First-principles data

PBEsol+DMFT gives ZrTiSn2Se2 (P4mm) (pressure: 4 GPa) a largest lasting moment of a d shell in the paramagnet of 0.271 μB, a largest instantaneous moment of a d shell of 1.623 μB and a mass enhancement of the quasiparticles of 1.200. PBEsol+DMFT predicts that Co2PtCu4 (Imm2) has a largest lasting moment of a d shell in the paramagnet of 1.366 μB, a largest instantaneous moment of a d shell of 1.741 μB and a mass enhancement of the quasiparticles of 3.786. PBEsol+DMFT predicts that tetragonal bilayer lanthanum nickelate has a largest lasting moment of a d shell in the paramagnet of 1.134 μB, a largest instantaneous moment of a d shell of 1.567 μB and a mass enhancement of the quasiparticles of 6.853. PBEsol+DMFT gives K2Li2RhO4 (C2/m) a largest lasting moment of a d shell in the paramagnet of 0.749 μB and a largest instantaneous moment of a d shell of 1.412 μB.